Computed values

Calculations on Rb2SnBr5Cl (I4mm) with PBEsol yield a m_e* of 0.32 m₀.
With PBEsol, we obtain for ordered GeHf0.5Ti0.5O3 (R3m) (remark: doubtful) a m_e* of 1.48 m₀.
With TPSS, we obtain for ordered Cs0.75Rb0.25MgP (I4mm) a m_e* of 0.42 m₀.
Calculations on Al2As3In (Cc) with SOGGA yield a m_e* of 0.07 m₀.
Calculations on ZrSnGeSiO8 (Pm) with MS1 yield a m_e* of 0.42 m₀.
With HSE06, we obtain for ordered Sc0.2In0.4Ga0.4N (Cm) a m_e* of 0.22 m₀.
With PBEsol, we obtain for ordered Mg0.25Cd0.75Te0.5Se0.5 (Cmm2) a m_e* of 0.09 m₀.
Calculations on SnGeSTe (Pm) with HSE06 yield a m_e* of 0.30 m₀.
With r2SCAN, we obtain for ordered CdSn0.5Ge0.5PAs (C2) a m_e* of 0.04 m₀.
Calculations on ordered CdSnP0.5As1.5 (C2) with HSE06 yield a m_e* of 0.04 m₀.
Calculations on NiRuSn2Ta2 (I-42d) with r2SCAN yield a m_e* of 0.65 m₀.
Calculations on F6FeY (Fm-3m) with r2SCAN (remark: doubtful) yield a m_e* of 4.82 m₀.
Calculations on AsS4Y (P-1) with HLE17 yield a m_e* of 1.15 m₀.
With LDA, we obtain for AuRbS2 (P4/mbm) a m_e* of 0.61 m₀.
With PBEsol, we obtain for AgAs2K2LiRb2 (P-1) a m_e* of 0.24 m₀.
Calculations on I4LiSc (C2/m) with r²SCAN+D3(BJ) (remark: doubtful) yield a m_e* of 1.27 m₀.
Calculations on FrLiPo (P4/nmm) with HSE12s+SOC yield a m_e* of 0.13 m₀.
Calculations on Ag2AuC6Na3 (C2/m) with r²SCAN+rVV10 yield a m_e* of 0.31 m₀.
With WC, we obtain for ordered Mg0.125Cd0.625Hg0.25Se (Cm) (remark: doubtful: the gap is so narrow that the bands may be inverted) a m_e* of 0.03 m₀.
Calculations on Br6Li2Th (P-31m) with LDA (VWN) (remark: doubtful) yield a m_e* of 6.43 m₀.
With r2SCAN, we obtain for AuCl2K (P63/mmc) a m_e* of 0.70 m₀.
With rSCAN, we obtain for AgCs2CuNa4O4 (Cmmm) a m_e* of 0.53 m₀.
With optPBE-vdW, we obtain for W4Te5S3 (Cm) (remark: doubtful) a m_e* of 0.47 m₀.
Calculations on pyrochlore O7Sc2Si2 with vdW-DF (remark: doubtful) yield a m_e* of 1.98 m₀.
With r2SCAN, we obtain for ordered Ba0.5Sr0.5Se0.5Te0.5 (R3m) a m_e* of 0.39 m₀.
With SCAN, we obtain for Ba2GaInO5 (Cm) a m_e* of 0.34 m₀.
With LAK, we obtain for SnSiO4 (F-43m) a m_e* of 0.51 m₀.
Calculations on ordered Na0.5Li0.5VSe1.5S0.5 (C2/m) with PBEsol (remark: doubtful: the gap is so narrow that the bands may be inverted) yield a m_e* of 0.82 m₀.
With LDA, we obtain for CIn4S2Si (I-42m) a m_e* of 0.07 m₀.
Calculations on BaZnSe2 (Pnma) with r2SCAN yield a m_e* of 0.47 m₀.
Calculations on a sheet of GdSI (Pmmn) (1 layer) with HSEsol yield a m_e* of 0.52 m₀.
With rVV10, we obtain for an atomically thin sheet of ordered Mg0.5Zn0.5Sn2O3 (Cm) (1-layer-thick film) a m_e* of 0.95 m₀.